Simulation summary

| Formula | Symmetry | Method | Energy of formation [eV/atom] |
|---|---|---|---|
| ZrAu2 | I4/mmm | MACE-MPA-0 (a learned potential that was trained on PBE), at its own relaxed structure and not DFT's | -0.58 |